DFT results

Q: What does rev-vdW-DF2 give for Ge2InGaTe5 (P3m1)?
A: The mass density is 6.311 g/cm^3, the mean nearest-neighbor separation is 2.888 Å, the cell length a is 4.196 Å, the c-axis lattice parameter is 16.70 Å and the average of the 6 shortest interatomic distances from the In site is 3.017 Å.

Task: estimate the r2SCAN+D3(BJ) result for InBiSTe2 (R3m).
Answer: mass density 6.835 g/cm^3, mean nearest-neighbor separation 2.909 Å, cell length a 4.146 Å, c-axis lattice parameter 59.85 Å and average of the 6 shortest interatomic distances from the In site 2.830 Å

Task: estimate the GGA-PBEsol result for rock salt germanium(II) selenide.
Answer: mass density 5.851 g/cm^3, mean nearest-neighbor separation 2.781 Å, cell length a 5.563 Å and average of the 6 shortest interatomic distances from the Ge site 2.781 Å
In the lab, it shows a = 5.73 Å (high-temperature cubic B1). In the lab, GeSe (orthorhombic, Pnma) shows a density of 5.52 g/cm³.

Q: What does GGA-PBE give for AlFeCo2 (Fm-3m) (uniaxial strain ε = +1% along [001])?
A: The mass density is 7.138 g/cm^3, the mean nearest-neighbor separation is 2.475 Å, the smallest first-neighbour distance of cobalt is 2.475 Å, the first-shell Co bond distance (max.) is 2.475 Å and the average lateral strain is -0.365 %.

Task: estimate the GGA-PBEsol result for Pb2Si6CGe7 (P3m1).
Answer: mass density 5.242 g/cm^3, mean nearest-neighbor separation 2.352 Å, cell length a 3.905 Å, c-axis lattice parameter 26.47 Å and average of the 4 shortest interatomic distances from the Pb site 2.653 Å

Task: estimate the GGA-PBE result for AlGaIn2N4 (P3m1) (P3m1 ordered phase, 30% dissimilar pairs).
Answer: mass density 5.843 g/cm^3, mean nearest-neighbor separation 2.000 Å, cell length a 3.368 Å and c-axis lattice parameter 22.12 Å

Task: estimate the GGA-PBEsol result for BiCdLi (F-43m).
Answer: mass density 6.964 g/cm^3, mean nearest-neighbor separation 2.940 Å, cell length a 6.791 Å and average of the 4 shortest interatomic distances from the Cd site 2.940 Å

Q: What does GGA-PBE give for Ta2LiNaO6 (R3)?
A: The mass density is 6.931 g/cm^3, the mean nearest-neighbor separation is 2.001 Å, the cell length a is 5.398 Å, the c-axis lattice parameter is 13.89 Å and the average of the 12 shortest interatomic distances from the Na site is 2.787 Å.